Computed values

- a-In–Ga–Zn–O with cation ratio In:Ga:Zn = 3:1:1, In atom (neighbours O at 2.10, 2.10, 2.12, 2.22 and 2.26 Å; nearest metal Zn at 3.04 Å; 5.07 Å from the defect) at an O vacancy with one H 2.9 Å away (charge 0; as H on metal; the missing O was bonded to 2 In, 1 Ga and 1 Zn; the metals nearest to the vacant site are Ga at 1.6 Å, In at 2.2 Å, In at 2.3 Å, Zn at 2.4 Å and Ga at 3.2 Å): HSE06 on r2SCAN geometries (remark: not checked against measurements; a learned potential made the glass; the structure isn't a minimum in HSE06; it may ionize in a larger cell; this method's Ga and In couplings were 30 to 70% too small in two measured radicals; the isotropic part lacks core polarization; this form is never the stable one in HSE06) isotropic ¹¹⁵In hyperfine coupling 44.2 MHz, principal ¹¹⁵In hyperfine value (smallest in size) 43.6 MHz, principal ¹¹⁵In hyperfine value (middle in size) 43.7 MHz, principal ¹¹⁵In hyperfine value (largest in size) 45.3 MHz
- amorphous In-Zn-O with In:Zn = 2:1, In atom (neighbours O at 2.00, 2.13, 2.15, 2.17 and 2.17 Å; nearest metal Zn at 2.98 Å; 4.38 Å from the defect) at an O vacancy holding one H (charge 0; as H on metal; the missing O was bonded to 3 In; nearest metals In at 2.1 Å, In at 2.2 Å, In at 2.8 Å, In at 2.9 Å and In at 3.5 Å): HSE06 on r2SCAN geometries (remark: not checked against measurements; a learned potential made the glass; the structure isn't a minimum in HSE06; this method's Ga and In couplings were 30 to 70% too small in two measured radicals; the isotropic part lacks core polarization; this form is never the stable one in HSE06) isotropic ¹¹⁵In hyperfine coupling -33.8 MHz, principal ¹¹⁵In hyperfine value (smallest in size) -32.5 MHz, principal ¹¹⁵In hyperfine value (middle in size) -33.7 MHz, principal ¹¹⁵In hyperfine value (largest in size) -35.0 MHz